DFT results

formula & system & functional & remark & result \\
\hline
bixbyite Y$_2$O$_3$(111) after fluorination to 3.1 bridging F atoms per nm² & etch step *YF2 + HF(g) → *YF2-F + H (on 1 O) (HF splitting its H-F bond), simulation cell of 1.94 nm² & r2SCAN+rVV10 & the product has a lower form; charges from the smooth valence density & Σq_Bader (gas-derived atoms, products adsorbed) -0.11 e \\
bare In0.5Ga0.5As(110) & etch step HBr(g) → Br (on 1 In) + H (on 1 As) (HBr splitting its H-Br bond, starting over In and As), 1.46 nm² cell & r2SCAN+rVV10 & the alloy is an ordered stand-in; charges from the smooth valence density & Σq_Bader (gas-derived atoms, products adsorbed) -0.76 e \\
(101) face of α-cristobalite SiO$_2$ carrying 4.9 NH$_2$ per nm² & etch step (*O)3Si(NH2) + H2O(g) → (*O)2Si(NH2)(OH) + *OH (H2O breaking the Si-O back bond), simulation cell of 1.63 nm² & r2SCAN+rVV10 & the surface is metastable, as it has a lower form; charges from the smooth valence density & summed Bader partial charge of the atoms supplied by the gas (transition state) -0.13 e; Σq_Bader (gas-derived atoms, products adsorbed) -0.15 e \\
clean (010) face of beta-Ga$_2$O$_3$ & etch step PF3(g) → F (on 2 Ga) + PF2 (on 1 Ga and 1 O), with the surface's Ga-O parted (PF3 breaking its P-F bond), simulation cell of 1.37 nm² & r2SCAN+rVV10 & the saddle covers only a later part of the step; the surface is metastable, as it has a lower form; charges from the smooth valence density & summed Bader partial charge of the atoms supplied by the gas (transition state) 0.19 e \\